{"compound": "wurtzite AlP(11-20) surface", "system": "17.4 Å film", "method": "PBEsol+D3(BJ)", "remark": "doubtful: it includes the strain energy of another functional's geometry", "surface energy [J/m2]": 1.23}
{"compound": "CuAu3", "space_group": "P4/mmm", "system": "under +1.5% of biaxial strain in the (001) plane", "method": "PBE", "remark": "doubtful", "lattice constant c [Å]": 4.002}